PET-MAD-S 1.6+D3(BJ) (machine-learned potential) run on Sn4GeSSe9 [Cm] finished: Hill-averaged shear modulus GH = 17.26 GPa, Hill Young's modulus EH = 44.80 GPa, ν_VRH = 0.298
SevenNet-l3i5+D3(BJ) (machine-learned potential) run on SrGeOSe2 [P2_12_12_1] finished: Hill-averaged shear modulus GH = 11.65 GPa, Hill Young's modulus EH = 29.76 GPa, ν_VRH = 0.277, polycrystalline longitudinal elastic wave velocity vl = 2.847 km s⁻¹, isotropic aggregate VS = 1.582 km s⁻¹, θD^el = 182.3 K
MACE-MPA-0 (machine-learned potential) run on Pb3S2Te [C2/c] finished: Hill-averaged shear modulus GH = 20.12 GPa, Hill Young's modulus EH = 51.57 GPa, ν_VRH = 0.281, polycrystalline longitudinal elastic wave velocity vl = 2.972 km s⁻¹, isotropic aggregate VS = 1.639 km s⁻¹, θD^el = 174.9 K
MACE-MPA-0 (machine-learned potential) run on HgIn6Te4 [P-1] finished: Hill-averaged shear modulus GH = 7.63 GPa, Hill Young's modulus EH = 20.72 GPa, ν_VRH = 0.358, polycrystalline longitudinal elastic wave velocity vl = 2.312 km s⁻¹, isotropic aggregate VS = 1.088 km s⁻¹, θD^el = 113.9 K
GGA-PBEsol run on Au2CaBaAs2 [P-3m1] finished: Hill-averaged shear modulus GH = 36.11 GPa, Hill Young's modulus EH = 91.32 GPa, elastic modulus C11 = 154.4 GPa, elastic modulus C12 = 63.23 GPa, elastic modulus C13 = 30.28 GPa, elastic modulus C33 = 75.61 GPa
PET-OMAD-S (machine-learned potential) run on MgPbSnSe3 [P3m1] finished: Hill-averaged shear modulus GH = 25.23 GPa, Hill Young's modulus EH = 65.30 GPa, elastic modulus C11 = 80.32 GPa, elastic modulus C12 = 31.20 GPa, elastic modulus C13 = 43.27 GPa, elastic modulus C33 = 80.35 GPa
EAM (force field) run on TaTiMg [P4/nmm] finished: Hill-averaged shear modulus GH = 32.46 GPa, Hill Young's modulus EH = 85.32 GPa, elastic modulus C11 = 105.6 GPa, elastic modulus C12 = 62.61 GPa, elastic modulus C13 = 67.91 GPa, elastic modulus C33 = 85.07 GPa
PET-OMAD-S+D3(BJ) (machine-learned potential) run on ZnHgPbS3 [C2] finished: Hill-averaged shear modulus GH = 21.76 GPa, Hill Young's modulus EH = 57.07 GPa, highest Γ-point phonon frequency of the simulation cell = 310.1 1/cm, ν_VRH = 0.311, polycrystalline longitudinal elastic wave velocity vl = 3.257 km s⁻¹, isotropic aggregate VS = 1.704 km s⁻¹
PET-OMAD-S (machine-learned potential) run on Sn2Ge7Si3 [Cm] finished: Hill-averaged shear modulus GH = 34.18 GPa, Hill Young's modulus EH = 86.81 GPa, ν_VRH = 0.270, empirically estimated Vickers hardness = 5.161 GPa
EAM (force field) run on Pt3Ag5Ta [Imm2] finished: Hill-averaged shear modulus GH = 28.03 GPa, Hill Young's modulus EH = 77.79 GPa, highest Γ-point phonon frequency of the simulation cell = 178.9 1/cm, ν_VRH = 0.388, polycrystalline longitudinal elastic wave velocity vl = 3.197 km s⁻¹, isotropic aggregate VS = 1.369 km s⁻¹
GGA-PBEsol run on SrB2C2 [I4/mcm] finished: Hill-averaged shear modulus GH = 96.65 GPa, Hill Young's modulus EH = 233.9 GPa, elastic modulus C11 = 384.1 GPa, elastic modulus C12 = 196.6 GPa, elastic modulus C13 = 25.36 GPa
EAM (force field) run on Ni8CuAu [C2/m] finished: Hill-averaged shear modulus GH = 67.54 GPa, Hill Young's modulus EH = 177.8 GPa, highest Γ-point phonon frequency of the simulation cell = 292.6 1/cm, E_mix (ref. Ni4Cu and Ni4Au, both Immm) = -10.34 meV atom⁻¹, ν_VRH = 0.316, polycrystalline longitudinal elastic wave velocity vl = 4.893 km s⁻¹
PET-OMat-S (machine-learned potential) run on Rh12Pt2Co [I4/m] finished: Hill-averaged shear modulus GH = 131.5 GPa, Hill Young's modulus EH = 332.2 GPa, elastic modulus C11 = 386.6 GPa, elastic modulus C12 = 147.2 GPa, elastic modulus C13 = 168.3 GPa, elastic modulus C33 = 365.9 GPa
PET-OMAD-S (machine-learned potential) run on Ba3Mo2O9 [R-3c] finished: Hill-averaged shear modulus GH = 28.62 GPa, Hill Young's modulus EH = 76.14 GPa, elastic modulus C11 = 149.5 GPa, elastic modulus C12 = 62.48 GPa, elastic modulus C13 = 32.99 GPa, elastic modulus C33 = 125.5 GPa
SevenNet-l3i5 (machine-learned potential) run on Cs2AlH5 [P4/mmm] finished: Hill-averaged shear modulus GH = 12.47 GPa, Hill Young's modulus EH = 30.00 GPa, elastic modulus C11 = 30.40 GPa, elastic modulus C12 = 2.89 GPa, elastic modulus C13 = 9.76 GPa, elastic modulus C33 = 55.42 GPa
PET-OMat-S+D3(BJ) (machine-learned potential) run on Al3ZnMg2Sb3Te3 [Cm] finished: Hill-averaged shear modulus GH = 20.89 GPa, Hill Young's modulus EH = 54.58 GPa, highest Γ-point phonon frequency of the simulation cell = 309.1 1/cm, E_mix (ref. ZnAlSbTe and MgAlSbTe, both R3m) = 1.749 meV atom⁻¹, ν_VRH = 0.306, polycrystalline longitudinal elastic wave velocity vl = 4.160 km s⁻¹